Task: estimate the MS-B86bl result for a (001)-oriented film of BaSnCuSe3 (about 9 Å thick (on the ordered crystal's own axes), with S for the outermost Se).
Answer: vacuum work function 4.45 eV

Q: What does BEEF-vdW give for the MnPtAl (11-20) surface [P6_3/mmc] (8.6 Å film) (remark: doubtful: it includes the strain energy of another functional's geometry)?
A: The surface formation energy is 1.62 J m⁻².

Task: estimate the r²SCAN result for the YIrSi (010) surface [Pnma] (8.4 Å film).
Answer: electronic density of states near the Fermi level (within about 0.2 eV) 0.520 states/eV per atom

Q: What does r²SCAN give for a Ni substitutional on Ir (Ni_Ir) in LaTa2Ir2 [I4/mmm] (25% Ni)?
A: The lattice parameter a is 4.443 Å, the unit cell dimension c is 10.56 Å, the ⟨d⟩ from the doped site to its 5 NNs is 2.570 Å and the relative change in mean atomic volume is -2.022 %.

Q: What does r²SCAN give for an Y substitutional on La (Y_La) in LaRhP [I4_1md] (1 in 10)?
A: The electronic density of states near the Fermi level (within about 0.4 eV) is 0.531 states/eV per atom.

Task: estimate the PBEsol result for Be substituting for Mg in MgCd2HgS4 [I-42m] (1 in 4).
Answer: ΔE_sub 0.98 eV

Q: What does PBEsol give for the Ca2In (010) surface [Pnma] (5.3 Å film)?
A: The vacuum work function is 2.87 eV.

Task: estimate the rVV10 result for lutetium oxide bromide [R-3m] (remark: doubtful).
Answer: average electron effective mass 0.41 m_0

Q: What does r2SCANh give for a Sc substitutional on Bi (Sc_Bi) in trirutile-type MgBi2O6 (1 in 8)?
A: The net magnetic moment of the simulation cell (spin only) is 2 Bohr magnetons and the highest spin magnetic moment among all atomic sites is 0.524 Bohr magnetons.

Q: What does HSE06 give for TaW5Pt2 [P-4m2] (remark: doubtful: it includes the strain energy of another functional's geometry)?
A: The ΔHf is -0.04 eV per atom.

Task: estimate the HSE06 result for the (110) surface of IrPdCuGa [F-43m] (4.2 Å film).
Answer: vacuum work function 4.97 eV

Q: What does HSE06 give for the (101) surface of W3B2 [P4/mbm] (8.4 Å film)?
A: The vacuum work function is 4.19 eV.

Q: What does HISS give for the full-Heusler Ba2AuSb (110) surface (5.7 Å film)?
A: The calculated direct band gap is 1.220 eV.

Q: What does HISS give for the Cs2NiCl5 (100) surface [I4mm] (18.0 Å film)?
A: The highest spin magnetic moment among all atomic sites is 1.075 Bohr magnetons.

Task: estimate the PBEsol result for Bi4SnSiO10 [Cm].
Answer: average electron effective mass 0.54 m_0

Task: estimate the TPSS result for neutral interstitial Bi (Bi_i) in LiSrBi [Pnma] (24-atom cell, from the pure elements) (remark: doubtful: it includes the strain energy of another functional's geometry).
Answer: defect formation energy 2.46 eV